Computed values

r²SCAN+U gives the V(O)⁰ defect in T′-La4Ni3O8 (Wyckoff 4d, x = 0, y = 0.5, z = 0.25, oxygen-rich growth conditions) a change of net moment of 0.0 μB.
r²SCAN+rVV10 gives the Zn2GaCr3Te8(10-11) surface (R-3m, #166) (outermost layer Cr, subsurface Zn) a work function of 3.86 eV.